Computed values

DFT (r2SCAN) gives CaPd4AuSn2 (R-3m) a mean Bader effective charge QB of Ca of 1.34 e, a mean Bader effective charge QB of Pd of -0.49 e, a mean Bader effective charge QB of Au of -0.28 e and a mean Bader effective charge QB of Sn of 0.46 e. r2SCAN+U+rVV10 gives V2AtCl5 (Pm) an electron mass in a direction 8° away from the perpendicular to the b–c plane of 5.8 m_e, a me* (8° from [001]) of 10 m_e and an electron effective mass along b of 46 m_e. DFT (r2SCAN) predicts that SnZnNiCo (F-43m) has a V/N of 13.5 Å3/atom. DFT (r2SCAN) gives AgCu2Pd6 (Fmmm) an imaginary part of the dielectric constant due to interband transitions at 3 eV of 9.4 and an imaginary part of the dielectric constant due to interband transitions at 5 eV of 5.5.